DFT results

At the PET-MAD-S 1.6 (machine-learned potential) level, TlInS [Cmcm] (on the lattice of KInS) shows a minimum optical phonon frequency ω_min at the Γ point (imaginary modes negative) of 20.99 cm^-1.